DFT results

formula; system; functional; remark; result
freestanding (111)-oriented HfO2 thin film 10 cation layers thick, cut from the ferroelectric orthorhombic Pca2_1 phase; polar axis c, with 1 × (OH⁻ added on the positive face and H⁺ added on the negative face) per 45 Å² cell; r²SCAN+rVV10; "not checked against measurements; sensitive to the arrangement of H"; "ΔE_vac (P+ surface minus P− surface) 0.84 eV; ΔIP vs. bare film (bulk VBM reference, mean of both surfaces) -0.63 eV"
freestanding (001)-oriented ZrO2 thin film 3 cation layers thick, cut from the ferroelectric orthorhombic Pca2_1 phase; polar axis c, bare; HSE06 on r²SCAN+rVV10 geometries; "not checked against measurements; it may have no barrier to the lower form; only metastable"; ΔE_vac (P+ surface minus P− surface) -2.45 eV
freestanding (101)-oriented Hf0.5Zr0.5O2 thin film 8 cation layers thick, cut from the ferroelectric orthorhombic Pca2_1 phase; polar axis c, Hf and Zr in alternate planes, with 1 × (O added as a peroxide) on each face per 37 Å² cell; r²SCAN+rVV10; "not checked against measurements; it may have no barrier to the lower form; only metastable"; ΔE_vac (P+ surface minus P− surface) -2.21 eV